Calculated properties

r²SCAN gives VMoO$_5$(OH) (Cm, #8) a volume of 12.7 A^3/atom.
r²SCAN gives hexagonal PtPb a theoretical density of 14.89 g/cc, an energy relative to the most stable decomposition products of -70 meV atom⁻¹ and a DOS(E$_F$) of 0.48 per eV per atom.
r2SCAN+rVV10 gives Li$_3$CuCl$_4$ (I4/mmm, #139) a separation ΔE between the top valence band and the next lower band at the hole band edge of 0.54 eV, a closest approach in energy of the next band to the lowest conduction band in the vicinity of the CBM of 2.44 eV, a closest approach in energy of the top valence band to the next lower band around the VBM of 0.46 eV, an abs(E$_c$↑ − E$_c$↓) of 0.00 eV and a magnitude of the exchange splitting of the valence band edge of 0.00 eV.
r²SCAN gives osmium monoboride (OsB) (I4$_1$md, #109) a formation energy from the elements of -0.18 eV per atom.
r²SCAN gives La$_2$Ru$_4$BP$_3$ (P4mm, #99) an α²F-weighted log-average phonon energy from r2SCAN of 17.4 meV, an intrinsic London penetration depth calculated with r²SCAN of 71 nm, an intrinsic coherence length ξ$_0$ from r²SCAN of 261 nm, a superconducting gap variation over the Fermi surface (r2SCAN) of 65 % and a twice the first moment of the Eliashberg function α²F(ω) in r2SCAN of 327 meV².
a calculation of effective masses (r2SCAN on HSE06's structure, without spin-orbit coupling) gives Li5Al3Si2P2 (P-4m2) a mean hole effective mass m$_h$* of 0.39 m0, a m*$_{DOS}$,e of 0.36 m0, a m*$_e$ along the lightest axis of 0.24 m0, an electron effective mass in the heaviest direction of 0.63 m0, an interband spacing to the next-higher band at the electron band edge of 0.07 eV and a hole density-of-states effective mass of 1.17 m0.
HSE gives Rb$_2$Pb$_2$O$_3$ (R32, #155) a volume of 25.0 A^3/atom.
r2SCAN+rVV10 predicts that Li$_4$Mg$_2$ON$_2$ (P3m1, #156) has a theoretical density of 2.28 g/cc, an energy relative to the most stable decomposition products of 85 meV atom⁻¹ and a cohesion energy of 3.63 eV per atom.
r²SCAN predicts that LiMg$_2$Hg$_2$ (P4/mbm, #127) has a flat-surface absorptance averaged over the solar spectrum of 19 %, a plasmonic FOM (−Re ε/Im ε) at 250 nm of 1.68, a R(250 nm) of 65 % and a visible light transmission (VLT) at 10 nm film thickness of 30 %.
r2SCAN+rVV10 gives Rb$_2$PdP$_2$ (Cmcm, #63) a magnetic moment per atom of 0.00 μ_B/atom.
the Bethe-Salpeter equation (on r2SCAN's bands) gives ordered Sr$_{1.5}$Ca$_{1.5}$PCl$_3$ (I2$_1$3, #199) (gap: G0W0) a Bethe-Salpeter binding energy E$_b$ of the first singlet exciton of 0.358 eV, an energy of the first bright exciton relative to the lowest singlet of 55 meV, an energy of the first non-dark singlet exciton relative to the lowest singlet of 55 meV, a total oscillator strength density of the lowest-lying bright exciton of 0.95 per nm³ and a polarization-maximized oscillator strength of the lowest bright excitonic transition of 1.0 per nm³.
PBEsol, harmonic gives L12 LuAl$_3$ (Pm$\bar{3}$m, #221) (element: Al) a lowest zone-centre optic phonon wavenumber calculated with PBEsol (negative when imaginary) of 191 cm⁻¹, a highest Γ-point phonon frequency without LO-TO splitting (PBEsol) of 293 cm⁻¹, a min ω$_{ph}$(q) over cell-doubling q (PBEsol, < 0 if imaginary) of 102 cm⁻¹, a most negative phonon frequency (PBEsol, 0 if no imaginary modes) of 0 cm⁻¹, a maximum phonon frequency (PBEsol) of 306 cm⁻¹ and a ⟨ω$_{ph}$⟩ from PBEsol of 211 cm⁻¹.
GGA-PBEsol predicts that Ti$_2$W (P$\bar{3}$m1, #164) has a logarithmic average phonon frequency ω$_{log}$ of 16.7 meV, a λ$_L$ (clean limit) of 53 nm, a clean-limit coherence length of 17 nm, a superconducting gap variation over the Fermi surface of 36 % and a twice the first moment of the Eliashberg function α²F(ω) of 404 meV².
r²SCAN predicts that Sr$_2$PdO$_3$ (Immm, #71) has a m*$_{DOS}$,e of 2.06 m0, a m*$_e$ along the lightest axis of 0.18 m0, an electron effective mass in the heaviest direction of 13.09 m0, an interband spacing to the next-higher band at the electron band edge of 2.94 eV, a hole density-of-states effective mass of 6.44 m0 and a lowest hole effective mass in any crystal direction of 0.65 m0.
r2SCAN, averaged at 300 K predicts that copper(I) tetraiodomercurate(II) (Cu$_2$HgI$_4$) (P$\bar{4}$2m, #111) has a mean hole effective mass m$_h$* of 1.20 m0.
HSE predicts that SnPO3F (P21/c) has a theoretical bandgap of 4.45 eV.